## m-HfO2, interstitial W, total magnetic moment 0 μB for q = 0 and 1 μB for q = -1
r²SCAN + one-dimensional multiphonon theory with HSE06 coupling results
remark: the spin is unsure; a lower electronic state was found; from an extrapolated curve; such values missed their lab check badly, and real capture can be far faster
direct multiphonon electron capture cross-section at 300 K, charge state 0: 1.6e-18 cm²

## 4H-SiC (space group P63mc, hexagonal), N–vacancy defect pair (N_C–V_C), hk configuration on the C sublattice, M = 0 μB (q = +1) and 1 μB (q = 0), metastable geometry in the 0 charge state
HSE06 + one-dimensional multiphonon theory results
remark: from an extrapolated curve; other routes probably dominate; such values missed their lab check badly, and real capture can be far faster
direct multiphonon electron capture cross-section at 300 K, charge state +1: 9.7e-16 cm²
direct multiphonon electron capture cross-section at 150 K, charge state +1: 1.4e-15 cm²
direct multiphonon electron capture cross-section at 450 K, charge state +1: 8.8e-16 cm²
nonradiative electron capture coefficient at 300 K, direct multiphonon emission, for a center initially in charge state +1: 1.9e-08 cm³/s
activation energy of the electron capture cross-section near 300 K, charge state +1: -0.01 eV

## zinc blende GaAs (space group F-43m, cubic), Ga-site Au, total magnetic moment 2 μB for q = 0 and 1 μB for q = -1
HSE06 + one-dimensional multiphonon theory results
remark: the spin is unsure; from an extrapolated curve; other routes probably dominate; such values missed their lab check badly, and real capture can be far faster
σp (direct multiphonon, 300 K, q = -1): 3.7e-16 cm²
σp (direct multiphonon, 150 K, q = -1): 2e-17 cm²
σp (direct multiphonon, 450 K, q = -1): 1.7e-15 cm²
hole capture coefficient Cp at 300 K by direct multiphonon capture, initial charge state -1: 5.7e-09 cm³/s
activation energy of the hole capture cross section near 300 K for charge state -1: 0.11 eV

## wurtzite GaN, Be–vacancy defect pair (Be_Ga–V_Ga), spin magnetic moments of 1 and 0 μB in charge states +1 and 0, respectively, metastable in charge state 0
HISS + one-dimensional multiphonon theory with HSE06 coupling results
remark: the same atoms are lower as another defect; other routes probably dominate; such values missed their lab check badly, and real capture can be far faster
direct multiphonon electron capture cross-section at 300 K, charge state +1: 6e-20 cm²

## alpha-Al2O3 (space group R-3c), Si on Al's site, net spin 0 μB at charge -1 and 1 μB at charge -2
DD-r²SCAN + one-dimensional multiphonon theory with HSE06 coupling results
remark: it has rearranged away from the named sites; such values missed their lab check badly, and real capture can be far faster
direct multiphonon electron capture cross-section at 300 K, charge state -1: 2.9e-20 cm²

## diamond cubic Si (space group Fd-3m), interstitial C next to interstitial F, net spin 1 μB at charge 0 and 0 μB at charge -1
r²SCAN + one-dimensional multiphonon theory with HSE06 coupling results
remark: other routes probably dominate; such values missed their lab check badly, and real capture can be far faster
direct multiphonon electron capture cross-section at 300 K, charge state 0: 9.8e-16 cm²

## monoclinic ZrO2, Zr-site Tc, total magnetic moment 1 μB for q = +2 and 2 μB for q = +1
r²SCAN + one-dimensional multiphonon theory with HSE06 coupling results
remark: the host also self-traps holes; such values missed their lab check badly, and real capture can be far faster
σp (direct multiphonon, 300 K, q = +1): 4.9e-18 cm²

## HfZrO4 (space group Pc), Ta on Hf's site next to interstitial H, net spin 0 μB at charge +2 and 1 μB at charge +1
DD-r²SCAN + one-dimensional multiphonon theory with HSE06 coupling results
remark: one charge is never the lowest (negative U); the pair isn't bound at some charges; from an extrapolated curve; near or past the s-wave limit, so it only shows fast capture; such values missed their lab check badly, and real capture can be far faster
direct multiphonon electron capture cross-section at 300 K, charge state +2: 1.1e-14 cm²

## wurtzite AlN (space group P63mc, hexagonal), B–H defect pair (B_Al–H_i), spin magnetic moments of 1 and 0 μB in charge states 0 and -1, respectively, metastable in charge state -1
r²SCAN + one-dimensional multiphonon theory with HSE06 coupling results
remark: one charge is never the lowest (negative U); such values missed their lab check badly, and real capture can be far faster
direct multiphonon electron capture cross-section at 300 K, charge state 0: 1.1e-15 cm²

## wurtzite ZnO (space group P63mc, hexagonal), Zn-site Ru, spin magnetic moments of 4 and 5 μB in charge states +2 and +1, respectively, metastable in charge state +2
HSE06 + one-dimensional multiphonon theory results
remark: a lower electronic state was found; one vibration describes it poorly; other routes probably dominate; such values missed their lab check badly, and real capture can be far faster
direct multiphonon electron capture cross-section at 300 K, charge state +2: 4.5e-15 cm²
direct multiphonon electron capture cross-section at 150 K, charge state +2: 1.3e-15 cm²
direct multiphonon electron capture cross-section at 450 K, charge state +2: 7.5e-15 cm²
nonradiative electron capture coefficient at 300 K, direct multiphonon emission, for a center initially in charge state +2: 1.1e-07 cm³/s
activation energy of the electron capture cross-section near 300 K, charge state +2: 0.04 eV
σp (direct multiphonon, 300 K, q = +1): 4e-23 cm²

## InGaZnO4 (space group P2/m), Ga on Zn's site next to a vacancy of Zn, with its cations ordered, net spin 1 μB at charge +2 and 0 μB at charge +1
DD-r²SCAN + one-dimensional multiphonon theory with HSE06 coupling results
remark: one charge is never the lowest (negative U); from an extrapolated curve; depends on where the coupling is taken; such values missed their lab check badly, and real capture can be far faster
σp (direct multiphonon, 300 K, q = +1): 2.3e-18 cm²

## rutile SnO2 (space group P42/mnm, tetragonal), Sn-site Ir, total magnetic moment 2 μB for q = +1 and 1 μB for q = 0
DD-r²SCAN + one-dimensional multiphonon theory with HSE06 coupling results
remark: other routes probably dominate; depends on where the coupling is taken; such values missed their lab check badly, and real capture can be far faster
σp (direct multiphonon, 300 K, q = 0): 1e-24 cm²

## zinc-blende InP (space group F-43m), In on P's site, net spin 2 μB at charge +2 and 3 μB at charge +1
r²SCAN + one-dimensional multiphonon theory with HSE06 coupling results
remark: the spin is unsure; from an extrapolated curve; other routes probably dominate; such values missed their lab check badly, and real capture can be far faster
direct multiphonon electron capture cross-section at 300 K, charge state +2: 2.9e-20 cm²

## cubic BN, B-site Co, total magnetic moment 2 μB for q = 0 and 3 μB for q = -1
r²SCAN + one-dimensional multiphonon theory with HSE06 coupling results
remark: from an extrapolated curve; other routes probably dominate; such values missed their lab check badly, and real capture can be far faster
σp (direct multiphonon, 300 K, q = -1): 8.7e-19 cm²

## rutile (TiO2), Ti-site Ir, total magnetic moment 2 μB for q = +1 and 1 μB for q = 0
HISS + one-dimensional multiphonon theory with HSE06 coupling results
remark: depends on the cell's size; the host also self-traps holes; depends on where the coupling is taken; such values missed their lab check badly, and real capture can be far faster
σp (direct multiphonon, 300 K, q = 0): 3.3e-18 cm²

## beta-Ga2O3 (space group C2/m, monoclinic), Sn–vacancy defect pair (Sn_Ga–V_O), Ga site with 6 O at avg. 2.00 Å and O site with 4 Ga at avg. 2.01 Å, spin moment 1 μB for charge +2 and 0 μB for charge +1, metastable state at charges +2 and +1
HSE06 + one-dimensional multiphonon theory results
remark: one charge is never the lowest (negative U); the pair isn't bound at some charges; from an extrapolated curve; near or past the s-wave limit, so it only shows fast capture; such values missed their lab check badly, and real capture can be far faster
direct multiphonon electron capture cross-section at 300 K, charge state +2: 4.4e-13 cm²
direct multiphonon electron capture cross-section at 150 K, charge state +2: 4.6e-13 cm²
direct multiphonon electron capture cross-section at 450 K, charge state +2: 4.8e-13 cm²
nonradiative electron capture coefficient at 300 K, direct multiphonon emission, for a center initially in charge state +2: 1e-05 cm³/s
activation energy of the electron capture cross-section near 300 K, charge state +2: 0.00 eV